Simulation summary

Within PBEsol on HSE06 geometries, a complex of interstitial N and substitutional C (Nᵢ–C_Si) in diamond cubic Si in No. 227 (charge 0, spin 1/2, about C1 symmetry, nucleus: Si with 4 Si at 2.32 to 2.41 Å, 2.37 Å from the atom with the most spin) (remark: the isotropic part lacks core polarization) is found to have an isotropic ²⁹Si hyperfine parameter A_iso of -38.4 MHz and an anisotropic part b of the silicon-29 hyperfine interaction (where A∥ = a + 2b) of -3.09 MHz.